Calculated properties

Task: estimate the HSE06 result for ordered Si₀.₅Sn₀.₅ (001) (Fmmm) (5.5 Å film, hydrogen-capped) (remark: doubtful: it includes the strain energy of another functional's geometry).
Answer: surface energy relative to the bulk and H2 molecules 0.774 J/m²

Task: estimate the PET-OMat-S+D3(BJ) (machine-learned potential) result for ordered Ge₀.₇₅Si₀.₂₅ (100) (P2₁/m) (13.7 Å film, hydrogen-capped).
Answer: surface energy relative to the bulk and H2 molecules 0.403 J/m²